First-principles data

oxygen vacancy (V_O) in amorphous indium gallium zinc oxide with In:Ga:Zn = 2:3:1, independent structural model 1 with 174 atoms / HSE06 (relaxed in HSE06) (remark: a learned potential made the glass; not checked against measurements; the RPA puts such levels lower in energy) / EC − ε(+2/0) with each charge state at its lowest-energy site -0.19 eV
N on O's site in amorphous In-Zn oxide (In:Zn = 2:1), at an O site originally bonded to Zn at 1.87 Å, In at 2.04 Å, Zn at 2.05 Å / HISS (remark: a learned potential made the glass; not checked against measurements, and a related check on crystals missed; a single hole may be bound too weakly; one site in one model) / donor level (+/0) below Ec 0.77 eV / acceptor level (0/−) below Ec 0.29 eV / donor level (+/0) above Ev 1.98 eV / acceptor level (0/−) above Ev 2.45 eV
V_O defect in amorphous InGaZnO₄ with a low density of 5.24 g/cm³, independent structural model 8 with 168 atoms / DFT (r2SCAN) (remark: a learned potential made the glass; not checked against measurements; the RPA puts such levels lower in energy; corrected for the glass's own relaxation) / EC − ε(+2/0) with each charge state at its lowest-energy site -0.20 eV
an interstitial O2 molecule in amorphous In-Zn oxide (In:Zn = 1:3), at a site beside a void where it rests at charge 0 as a triplet O2 molecule, with O bonded to no metal, and O bonded to Zn at 2.27 Å / HISS (remark: a learned potential made the glass; not checked against measurements, and a related check on crystals missed; one site in one model) / acceptor level (0/−) below Ec 1.42 eV
N on O's site in amorphous In-Zn oxide (In:Zn = 5:1), mean over sites / HSE06 (relaxed in HSE06) (remark: a learned potential made the glass; not checked against measurements, and a related check on crystals missed; the RPA puts such levels lower in energy) / transition level (+/−) below Ec 0.15 eV
H interstitial in an amorphous In-Zn mixed oxide (In:Zn = 1:1 by moles of metal), independent structural model 6 with 162 atoms / DD-PBE0 (remark: a learned potential made the glass; not checked against measurements) / conduction band minimum minus the (+1/-1) transition level from the lowest formation energy over sites in each charge state (only the hydride included for -1) -0.58 eV / EC − ε(+1/-1) with each charge state at its lowest-energy site -0.35 eV
N on O's site in amorphous In-Ga-Zn oxide (In:Ga:Zn = 1:2:1), at an O site originally bonded to Zn at 1.99 Å, In at 2.16 Å, Ga at 2.18 Å, In at 2.23 Å / hybrid DFT (HSE06) (remark: a learned potential made the glass; not checked against measurements, and a related check on crystals missed; a single hole may be bound too weakly; one site in one model) / donor level (+/0) below Ec 2.04 eV / acceptor level (0/−) below Ec 0.60 eV / donor level (+/0) above Ev 0.70 eV / acceptor level (0/−) above Ev 2.14 eV
O interstitial in an amorphous Ga-Zn mixed oxide (Ga:Zn = 2:1 by moles of metal), peroxide configuration when the defect charge is 0, one O coordinated by two Ga (1.94, 1.96 Å), the other by Ga (1.89 Å) and Zn (2.33 Å) / hybrid DFT (HSE06) (remark: a learned potential made the glass; not checked against measurements, and a related check on crystals missed; a single hole may be bound too weakly; one site in one model) / acceptor level (0/−) below Ec 1.71 eV / double acceptor level (−/2−) below Ec 1.70 eV / acceptor level (0/−) above Ev 1.18 eV / double acceptor level (−/2−) above Ev 1.20 eV
(O₂)_i in amorphous In–Ga–Zn–O (In:Ga:Zn = 3:1:1), at a void-edge site hosting molecular O₂ (S = 1) at q = 0, neither O coordinated to a metal / HISS (remark: a learned potential made the glass; not checked against measurements, and a related check on crystals missed; one site in one model; includes a lasting rearrangement of the glass) / transition level (0/2−) below Ec 0.48 eV / acceptor level (0/−) below Ec 0.72 eV / double acceptor level (−/2−) below Ec 0.23 eV
O interstitial in an amorphous Ga-Zn mixed oxide (Ga:Zn = 5:1 by moles of metal), at a site where it rests at charge 0 as a peroxide ion, with O bonded to Ga at 1.89 Å, and O bonded to Ga at 1.93 Å, Ga at 1.96 Å / DD-PBE0 (remark: a learned potential made the glass; not checked against measurements, and a related check on crystals missed; a single hole may be bound too weakly; one site in one model) / acceptor level (0/−) below Ec 1.28 eV / double acceptor level (−/2−) below Ec 2.44 eV / acceptor level (0/−) above Ev 3.37 eV / double acceptor level (−/2−) above Ev 2.20 eV
N on O's site in amorphous In-Ga-Zn oxide (In:Ga:Zn = 1:1:2), mean over sites / hybrid DFT (HSE06) (remark: a learned potential made the glass; not checked against measurements, and a related check on crystals missed; a single hole may be bound too weakly) / donor level (+/0) below Ec 1.07 eV / acceptor level (0/−) below Ec 1.03 eV / donor level (+/0) above Ev 1.43 eV / acceptor level (0/−) above Ev 1.46 eV
F on O's site in amorphous Ga-Zn oxide (Ga:Zn = 1:1), at an O site originally bonded to Ga at 1.79 Å, Zn at 1.90 Å, Zn at 1.95 Å / HISS (remark: a learned potential made the glass; not checked against measurements; one site in one model; includes a lasting rearrangement of the glass) / transition level (+/−) below Ec -0.02 eV